Computed values

At the HSE06 on r2SCAN geometries level, a Ga atom (bonded to 5 O; to 4 O without the defect; 3.59 Å from the defect) at an O vacancy holding one H (charge -1; as H on metal; the missing O was bonded to 1 Ga and 2 Zn; nearest metals Ga at 1.7 Å, Zn at 2.0 Å, Zn at 2.3 Å, Zn at 2.8 Å and Ga at 3.6 Å) in amorphous Ga-Zn oxide (Ga:Zn = 1:1) (remark: such values missed their lab check; a learned potential made the glass; it may ionize in a larger cell; metals trap two of the electrons) shows a quadrupole coupling C_Q of ⁷¹Ga of 29.2 MHz.

At the HSE06 on r2SCAN geometries level, a Ga atom (bonded to 4 O; to 5 O without the defect; 2.05 Å from the defect) at an O vacancy (charge +2; the missing O was bonded to 3 Ga; nearest metals Ga at 1.6 Å, Ga at 2.1 Å, Ga at 2.2 Å, Ga at 3.1 Å and Ga at 3.3 Å) in amorphous Ga2O3 (remark: such values missed their lab check; a learned potential made the glass; includes a lasting rearrangement of the glass) shows a quadrupole coupling C_Q of ⁷¹Ga of 33.9 MHz.

According to LAK on r2SCAN geometries, a Ga atom (bonded to 4 O; 2.34 Å from the defect) at interstitial H (charge -1; as a hydroxyl; nearest metals Ga at 2.3 Å, Zn at 2.6 Å, Zn at 2.7 Å, Ga at 2.7 Å and Ga at 3.4 Å) in amorphous gallium zinc oxide with an atomic Ga:Zn ratio of 1:5 (remark: such values missed their lab check; a learned potential made the glass; metals trap two of the electrons, and in HSE06 such forms are almost never as stable as charge +1) has a quadrupole coupling C_Q of ⁷¹Ga of -13.4 MHz.

According to DFT-r2SCAN, a Ga atom (with a share of the trapped electrons; neighbours O at 1.86, 1.88 and 1.90 Å; nearest metal In at 2.50 Å; 2.56 Å from the defect) at interstitial H (charge -1; as a hydroxyl; nearest metals Ga at 2.3 Å, Ga at 2.4 Å, Ga at 2.6 Å, Ga at 3.0 Å and In at 3.3 Å) in amorphous In-Ga oxide (In:Ga = 1:2) (remark: such values missed their lab check; a learned potential made the glass; metals trap two of the electrons, and in HSE06 such forms are almost never as stable as charge +1) has a quadrupole coupling C_Q of ⁷¹Ga of 13.9 MHz and a field-gradient asymmetry η of 0.81.

According to HSE06 on r2SCAN geometries, a Ga atom (bonded to 4 O; 2.29 Å from the defect) at an O vacancy holding one H (charge -1; as H on metal; the missing O was bonded to 2 In and 1 Ga; nearest metals Ga at 1.5 Å, In at 1.8 Å, In at 2.3 Å, Ga at 3.0 Å and Ga at 3.3 Å) in amorphous indium gallium oxide with an atomic In:Ga ratio of 1:1 (remark: such values missed their lab check; a learned potential made the glass; it may ionize in a larger cell; metals trap two of the electrons, and in HSE06 such forms are almost never as stable as charge +1) has a quadrupole coupling C_Q of ⁷¹Ga of 8.3 MHz.

At the DFT-r2SCAN level, a Ga atom (bonded to 5 O; 3.44 Å from the defect) at an O vacancy holding one H (charge -1; as H on metal; the missing O was bonded to 1 In, 1 Ga and 2 Zn; nearest metals Zn at 1.9 Å, Zn at 2.0 Å, Ga at 2.0 Å, In at 2.2 Å and Zn at 2.8 Å) in amorphous mixed oxide of indium, gallium and zinc in the atomic proportions 1:3:6 (remark: such values missed their lab check; a learned potential made the glass; it may ionize in a larger cell; metals trap two of the electrons, and in HSE06 such forms are almost never as stable as charge +1) shows a quadrupole coupling C_Q of ⁷¹Ga of -14.4 MHz and a field-gradient asymmetry η of 0.71.

According to HSE06 on r2SCAN geometries, a Ga atom (neighbours O at 1.81, 1.83, 1.91 and 1.95 Å; nearest metal Zn at 2.96 Å; 3.86 Å from the defect) at interstitial H (charge +1; as a hydroxyl; nearest metals Ga at 2.3 Å, Ga at 2.4 Å, Zn at 2.5 Å, Zn at 2.9 Å and Ga at 3.1 Å) in amorphous mixed oxide of indium, gallium and zinc in the atomic proportions 1:3:2 (remark: such values missed their lab check; a learned potential made the glass; includes a lasting rearrangement of the glass; the sign means little, as η is near 1) has a quadrupole coupling C_Q of ⁷¹Ga of -21.9 MHz and a field-gradient asymmetry η of 0.95.

At the LAK on r2SCAN geometries level, a Ga atom (bonded to 4 O; 3.48 Å from the defect) at an O vacancy (charge 0; the missing O was bonded to 4 In; nearest metals In at 1.7 Å, In at 1.9 Å, In at 2.3 Å, In at 2.4 Å and Ga at 3.5 Å) in amorphous indium gallium oxide with an atomic In:Ga ratio of 2:1 (remark: such values missed their lab check; a learned potential made the glass; it may ionize in a larger cell; the sign means little, as η is near 1) shows a quadrupole coupling C_Q of ⁷¹Ga of -19.2 MHz.

According to r2SCAN with semicore states, a Ga atom (bonded to 5 O at 1.86 to 2.03 Å) in amorphous gallium zinc oxide with an atomic Ga:Zn ratio of 2:1 (defect-free, quenched sample 4) (remark: such values missed their lab check; a learned potential made the glass) has a quadrupole coupling C_Q of ⁷¹Ga of -8.7 MHz.

According to r2SCAN with semicore states, a Ga atom (bonded to 5 O at 1.87 to 2.09 Å) in amorphous mixed oxide of indium, gallium and zinc in the atomic proportions 2:1:3 (defect-free, quenched sample 6) (remark: such values missed their lab check; a learned potential made the glass; the sign means little, as η is near 1) has a quadrupole coupling C_Q of ⁷¹Ga of -8.7 MHz.

According to LAK on r2SCAN geometries, a Ga atom (bonded to 4 O; 3.15 Å from the defect) at interstitial H (charge +1; as a hydroxyl; nearest metals Ga at 2.4 Å, Ga at 2.5 Å, Ga at 2.6 Å, In at 2.8 Å and Ga at 2.8 Å) in amorphous indium gallium oxide with an atomic In:Ga ratio of 1:5 (remark: such values missed their lab check; a learned potential made the glass) has a quadrupole coupling C_Q of ⁷¹Ga of -19.4 MHz.

At the LAK on r2SCAN geometries level, a Ga atom (bonded to 5 O; 3.04 Å from the defect) at an O vacancy with one H 2.6 Å away (charge -1; as H on metal; the missing O was bonded to 1 In, 1 Ga and 1 Zn; the metals nearest to the vacant site are In at 1.5 Å, Ga at 1.6 Å, Ga at 2.6 Å, Ga at 3.5 Å and Ga at 3.6 Å) in am-InGaZnO4 (remark: such values missed their lab check; a learned potential made the glass; the structure isn't a minimum in HSE06; metals trap two of the electrons, and in HSE06 such forms are almost never as stable as charge +1) shows a quadrupole coupling C_Q of ⁷¹Ga of 9.7 MHz.

According to HSE06 on r2SCAN geometries, a Ga atom (bonded to 5 O; 3.54 Å from the defect) at interstitial H (charge +1; as a hydroxyl; nearest metals Ga at 2.4 Å, Ga at 2.4 Å, Ga at 2.8 Å, Zn at 2.9 Å and Ga at 3.0 Å) in amorphous gallium zinc oxide with an atomic Ga:Zn ratio of 5:1 (remark: such values missed their lab check; a learned potential made the glass) has a quadrupole coupling C_Q of ⁷¹Ga of -16.6 MHz.

According to DFT-r2SCAN, a Ga atom (bonded to 5 O; 3.90 Å from the defect) at an O vacancy holding two H (charge +2; as one H on metal and a hydroxyl; the missing O was bonded to 2 In and 1 Zn; nearest metals In at 1.8 Å, Zn at 2.5 Å, Zn at 2.7 Å, In at 2.8 Å and Zn at 3.2 Å) in amorphous mixed oxide of indium, gallium and zinc in the atomic proportions 2:1:2 (remark: such values missed their lab check; a learned potential made the glass; the structure isn't a minimum in HSE06; includes a lasting rearrangement of the glass) has a quadrupole coupling C_Q of ⁷¹Ga of -17.3 MHz and a field-gradient asymmetry η of 0.08.

According to HSE06 on r2SCAN geometries, a Ga atom (neighbours O at 1.81, 1.85, 1.85 and 1.94 Å; nearest metal In at 3.05 Å; 2.7 Å from the defect) at interstitial H (charge +1; as a hydroxyl; nearest metals Ga at 2.5 Å, In at 2.6 Å, Ga at 2.7 Å, In at 2.9 Å and Ga at 2.9 Å) in amorphous mixed oxide of indium, gallium and zinc in the atomic proportions 2:3:1 (remark: such values missed their lab check; a learned potential made the glass) has a quadrupole coupling C_Q of ⁷¹Ga of 19.7 MHz and a field-gradient asymmetry η of 0.49.

At the DFT-r2SCAN level, a Ga atom (bonded to 5 O and 1 H; to 5 O without the defect; 1.92 Å from the defect) at an O vacancy holding one H (charge -1; as H on metal; the missing O was bonded to 2 Ga; nearest metals Ga at 1.9 Å, Ga at 2.3 Å, Zn at 2.6 Å, Ga at 2.9 Å and Zn at 3.0 Å) in amorphous mixed oxide of indium, gallium and zinc in the atomic proportions 1:4:1 (remark: such values missed their lab check; a learned potential made the glass; metals trap two of the electrons, and in HSE06 such forms are almost never as stable as charge +1) shows a quadrupole coupling C_Q of ⁷¹Ga of 28.9 MHz and a field-gradient asymmetry η of 0.35.

According to HSE06 on r2SCAN geometries, a Ga atom (neighbours O at 1.84, 1.87 and 1.92 Å; H at 1.54 Å; nearest metal Ga at 3.06 Å; 1.54 Å from the defect) at an O vacancy holding two H (charge 0; as two H on metals; the missing O was bonded to 1 Ga and 3 Zn; nearest metals Zn at 2.0 Å, Ga at 2.2 Å, Zn at 2.3 Å, Zn at 2.3 Å and Ga at 3.3 Å) in amorphous gallium zinc oxide with an atomic Ga:Zn ratio of 1:2 (remark: such values missed their lab check; a learned potential made the glass) has a quadrupole coupling C_Q of ⁷¹Ga of -21.0 MHz and a field-gradient asymmetry η of 0.70.

At the r2SCAN with semicore states level, a Ga atom (bonded to 4 O at 1.83 to 1.89 Å) (the lower in coupling of 2 such) in amorphous mixed oxide of indium, gallium and zinc in the atomic proportions 3:2:1 (defect-free, quenched sample 8) (remark: such values missed their lab check; a learned potential made the glass) shows a quadrupole coupling C_Q of ⁷¹Ga of -20.0 MHz.

At the HSE06 on r2SCAN geometries level, a Ga atom (bonded to 4 O; 3.92 Å from the defect) at an O vacancy holding one H (charge +1; as H on metal; the missing O was bonded to 3 In and 1 Zn; nearest metals In at 2.2 Å, In at 2.3 Å, Zn at 2.5 Å, In at 2.6 Å and Ga at 3.3 Å) in amorphous In-Ga-Zn oxide (In:Ga:Zn = 4:1:1) (remark: such values missed their lab check; a learned potential made the glass) shows a quadrupole coupling C_Q of ⁷¹Ga of 22.3 MHz.

At the DFT-r2SCAN level, a Ga atom (bonded to 4 O; 3.42 Å from the defect) at an O vacancy holding two H (charge +2; as one H on metal and a hydroxyl; the missing O was bonded to 2 In and 2 Ga; nearest metals Ga at 1.8 Å, In at 2.4 Å, Ga at 2.4 Å, In at 2.4 Å and Ga at 3.4 Å) in amorphous indium gallium oxide with an atomic In:Ga ratio of 3:1 (remark: such values missed their lab check; a learned potential made the glass) shows a quadrupole coupling C_Q of ⁷¹Ga of -10.3 MHz and a field-gradient asymmetry η of 0.67.

According to LAK on r2SCAN geometries, a Ga atom (bonded to 4 O; to 5 O without the defect; 3.77 Å from the defect) at two interstitial H from a split H2 (charge 0; as one H on metal and a hydroxyl; the metals nearest to either H are Zn at 1.7 Å, Zn at 2.0 Å, In at 2.5 Å, In at 2.6 Å and In at 2.6 Å) in amorphous mixed oxide of indium, gallium and zinc in the atomic proportions 5:1:3 (remark: such values missed their lab check; a learned potential made the glass) has a quadrupole coupling C_Q of ⁷¹Ga of -22.4 MHz.

At the LAK on r2SCAN geometries level, a Ga atom (bonded to 4 O; 3.85 Å from the defect) at an O vacancy with one H 4.2 Å away (charge -1; as H on metal; the missing O was bonded to 4 Zn; the metals nearest to the vacant site are Zn at 1.5 Å, Zn at 1.7 Å, In at 2.1 Å, Zn at 2.7 Å and Zn at 3.3 Å) in amorphous mixed oxide of indium, gallium and zinc in the atomic proportions 1:1:4 (remark: such values missed their lab check; a learned potential made the glass; it may ionize in a larger cell; metals trap two of the electrons, and in HSE06 such forms are almost never as stable as charge +1) shows a quadrupole coupling C_Q of ⁷¹Ga of -13.8 MHz.

At the LAK on r2SCAN geometries level, a Ga atom (neighbours O at 1.79, 1.86, 1.87 and 1.92 Å; nearest metal In at 3.02 Å; 3.35 Å from the defect) at interstitial H (charge +1; as a hydroxyl; nearest metals Ga at 2.4 Å, Ga at 2.6 Å, Ga at 2.8 Å, In at 3.1 Å and Zn at 3.1 Å) in amorphous mixed oxide of indium, gallium and zinc in the atomic proportions 2:1:1 (remark: such values missed their lab check; a learned potential made the glass) shows a quadrupole coupling C_Q of ⁷¹Ga of -15.6 MHz and a field-gradient asymmetry η of 0.76.